Task: estimate the LAK ΔSCF on r2SCAN geometries result for a Zn atom (neighbours O at 2.04, 2.06, 2.14 and 2.25 Å; H at 1.80 Å; nearest metal Zn at 2.74 Å; 1.8 Å from the defect) at an O vacancy holding one H (charge +1; as H on metal; the missing O was bonded to 1 In and 3 Zn; nearest metals Zn at 1.9 Å, Zn at 2.0 Å, In at 2.0 Å, Zn at 2.8 Å and Zn at 3.3 Å) in InGaZnO$_{4}$ (amorphous) (remark: not checked against measurements; a learned potential made the glass; includes a lasting rearrangement of the glass; without the cell's charged background, about 0.2 eV higher per unit of positive charge).
Answer: Zn 2p XPS binding energy shift vs. the mean over Zn atoms in the defect-free film 0.61 eV